Computed values

Task: estimate the r2SCAN+rVV10 result for 5-atom titanium cluster on the (111) surface of silver (most stable flat-lying geometry).
Answer: minimum intra-cluster Ti-Ti bond length 2.44 Å, shortest distance to a surface Ag atom 2.71 Å, total Bader charge of the cluster 2.59 e, μ_spin(cluster), Hirshfeld 0.2 μB and adhesion energy of the cluster to the support, without cluster relaxation energy (positive = attractive) 9.04 eV

Q: What does PBEsol give for a 5-atom Ti cluster on bare RuAl(110) (lowest heaped or upright form)?
A: The minimum intra-cluster Ti-Ti bond length is 2.46 Å, the shortest distance to a surface Ru atom is 2.28 Å, the total Bader charge of the cluster is 2.58 e, the μ_spin(cluster), Hirshfeld is 1.5 μB and the adhesion energy of the cluster to the support, without cluster relaxation energy (positive = attractive) is 15.05 eV.

Q: What does r2SCAN+rVV10 give for a 5-atom Ti cluster on Pt(111) (lowest heaped or upright form)?
A: The minimum intra-cluster Ti-Ti bond length is 2.56 Å, the shortest distance to a surface Pt atom is 2.31 Å, the total Bader charge of the cluster is 4.26 e, the μ_spin(cluster), Hirshfeld is 3.0 μB and the adhesion energy of the cluster to the support, without cluster relaxation energy (positive = attractive) is 18.89 eV.